Simulation summary

Within LC-ωPBE-D3(BJ)/SMD//B3LYP-D4, the aqueous cleavage of the In-O bond of In(OH)2(H2O)-OZn(OH)(H2O)2 (a cluster model of an oxide of In, Ga, Zn or Sn, such as IGZO or ITO) by HF (3 further explicit waters, etchant at 1 mol/L, a path on which the metal first binds the new group) (remark: this method missed its lab check; includes the metal's uptake of water; the metal may hold too few waters; forms with a further bridge, which can be much lower, were left out) is found to have a ΔG of the reactant complex vs. separated reactants (25 °C) of -35.3 kJ/mol, a ΔG_TS1 relative to the sum of the isolated reactants (In–F bond making, T = 25 °C) of 1.6 kJ/mol, a relative free energy ΔG of IM1 at 25 °C (bond still intact, new ligand other than water at the metal centre, separated reactants taken as zero) of -40.8 kJ/mol, a Gibbs energy ΔG at 25 °C of transition state 2 (2 hydrogen transfers) referenced to infinitely separated reactants of -6.5 kJ/mol, a relative Gibbs energy ΔG of INT2 (bond uncleaved, incoming non-water group bound to the metal, 25 °C, separated reactants as zero) of -9.2 kJ/mol and a relative Gibbs energy of TS3 (In-O scission, 25 °C, separated reactants = 0) of -4.1 kJ/mol.
the Si-O bond-breaking step for hydridosilsesquioxane (cluster model SiH2(OSiH3)-OSiH3) reacting with OH⁻ in water (1 M etchant, 3 more waters treated explicitly, associative channel) was studied in ωB97M-V/C-PCM//B3LYP-D4 (remark: this method missed its lab check), where its ΔG of the reactant complex vs. separated reactants (25 °C) equals 44.2 kJ/mol, its ΔG_TS1 referenced to the separate reactants (Si–O bond making and H transfer, T = 25 °C) equals 35.3 kJ/mol, its Gibbs free energy of the intermediate (adduct) relative to the separated reactants at 25 °C equals -6.0 kJ/mol, its Gibbs free energy of TS2 (Si–O bond cleavage) relative to the separated reactants at 25 °C equals 12.3 kJ/mol and its ΔG(separated reactants → product complex) at 25 °C equals -7.9 kJ/mol.
Within LC-ωPBE-D3(BJ)/SMD//B3LYP-D4, the aqueous cleavage of the Zn-O bond of Zn(OH)(H2O)2-OZn(OH)(H2O)2 (a cluster model of an oxide of In, Ga, Zn or Sn, such as IGZO or ITO) by NH3 (3 further explicit waters, etchant at 1 mol/L, a path on which the metal first binds the new group) (remark: this method missed its lab check; includes the metal's uptake of water; the metal may hold too few waters; forms with a further bridge, which can be much lower, were left out) is found to have a ΔG of the reactant complex vs. separated reactants (25 °C) of -1.0 kJ/mol, a ΔG_TS1 relative to the sum of the isolated reactants (Zn–N bond making, T = 25 °C) of 22.8 kJ/mol, an intermediate free energy referenced to the free reactants (bond not yet broken, entering group other than water bonded to the metal, 25 °C) of -32.7 kJ/mol, a Gibbs free energy of TS2 (Zn–O bond cleavage) relative to the separated reactants at 25 °C of 5.2 kJ/mol and a ΔG(separated reactants → product complex) at 25 °C of -21.6 kJ/mol.
the OH⁻-induced cleavage in water of the Si-Si bond in the SiF-Si dimer of a silicon cluster model (a nine-atom Si(100) cage plus H caps) (1 M etchant, 3 more waters treated explicitly, associative channel) was studied in ωB97M-V/C-PCM//B3LYP-D4 (remark: this method missed its lab check), where its ΔG of the reactant complex vs. separated reactants (25 °C) equals 40.0 kJ/mol, its ΔG_TS1 referenced to the separate reactants (Si–O bond making and H transfer, T = 25 °C) equals 36.8 kJ/mol, its free-energy difference at 25 °C (first intermediate, an adduct, minus separated reactants) equals -33.5 kJ/mol, its free energy of the Si–Si cleavage transition state TS2 at 25 °C relative to the reactants at infinite separation equals -28.1 kJ/mol, its Gibbs free energy of the second intermediate (bond cleaved, new group on the central atom) relative to the separated reactants at 25 °C equals -41.5 kJ/mol and its ΔG(TS3, H transfer) vs. separated reactants at 25 °C equals -28.4 kJ/mol.
Within ωB97M-V/C-PCM//B3LYP-D4, aqueous-phase scission of the indium–oxygen bond in InF2(H2O)-OIn(OH)2(H2O) (a molecular model for In2O3) by HCl (3 additional explicit water molecules, 1 M preassociated etchant, incoming ligand binds to the metal first) (remark: this method missed its lab check; includes the metal's uptake of water; the metal may hold too few waters; forms with a further bridge, which can be much lower, were left out) is found to have a ΔG of the reactant complex vs. separated reactants (25 °C) of -140.9 kJ/mol, a ΔG_TS1 relative to the sum of the isolated reactants (In–Cl bond making, T = 25 °C) of -90.3 kJ/mol, an intermediate free energy referenced to the free reactants (bond not yet broken, entering group other than water bonded to the metal, 25 °C) of -156.2 kJ/mol, a Gibbs free energy of TS2 (In–O bond cleavage) relative to the separated reactants at 25 °C of -97.2 kJ/mol and a ΔG(separated reactants → product complex) at 25 °C of -89.6 kJ/mol.
the aqueous cleavage of the Si-O bond of Si(CH3)3-OSi(OH)3 (a cluster model of a silylated oxide or low-k film) by F⁻ (1 M etchant, 3 more waters treated explicitly, associative channel) was studied in LC-ωPBE-D3(BJ)/SMD//B3LYP-D4 (remark: this method missed its lab check), where its ΔG of the reactant complex vs. separated reactants (25 °C) equals 22.4 kJ/mol, its ΔG_TS1 relative to the sum of the isolated reactants (Si–F bond making, T = 25 °C) equals 101.1 kJ/mol, its Gibbs free energy of the intermediate (adduct) relative to the separated reactants at 25 °C equals 89.0 kJ/mol, its Gibbs free energy of TS2 (Si–O bond cleavage) relative to the separated reactants at 25 °C equals 93.4 kJ/mol and its ΔG(separated reactants → product complex) at 25 °C equals 63.4 kJ/mol.
the aqueous oxidation of the Si-Si bond of SiH3-SiH3 (a cluster model of silicon) by HO2⁻ (3 further explicit waters, etchant at 1 mol/L, multistep oxidation) was studied in r2SCAN-D4/SMD//B3LYP-D4 (remark: this method missed its lab check), where its ΔG of the reactant complex vs. separated reactants (25 °C) equals 26.6 kJ/mol, its ΔG_TS1 relative to the sum of the isolated reactants (Si–O bond making, T = 25 °C) equals 31.7 kJ/mol, its Gibbs energy change on forming the intermediate (bond not yet broken) from the isolated reactants at 25 °C equals 20.3 kJ/mol, its Gibbs free energy of TS2 (Si–O bond formation, Si–Si and O–O bond cleavage) relative to the separated reactants at 25 °C equals 22.7 kJ/mol and its ΔG(separated reactants → product complex) at 25 °C equals -499.6 kJ/mol.
the aqueous cleavage of the Si-N bond of Si(SiH3)(NH2)2-NHSiH3 (a cluster model of silicon-rich nitride) by water (helped by H3PO4) (1 M etchant, 3 more waters treated explicitly, associative channel) was studied in PBE0-D3(BJ)/SMD//B3LYP-D4 (remark: this method missed its lab check), where its ΔG of the reactant complex vs. separated reactants (25 °C) equals -9.7 kJ/mol, its ΔG_TS1 relative to the sum of the isolated reactants (Si–O bond making, T = 25 °C) equals 25.9 kJ/mol, its free-energy difference at 25 °C (first intermediate, an adduct, minus separated reactants) equals -5.1 kJ/mol, its Gibbs energy ΔG at 25 °C of transition state 2 (2 hydrogen transfers) referenced to infinitely separated reactants equals -6.8 kJ/mol, its G(INT2, adduct) − G(separated reactants) at 25 °C equals -54.2 kJ/mol and its ΔG(TS3, H transfer) vs. separated reactants at 25 °C equals -18.9 kJ/mol.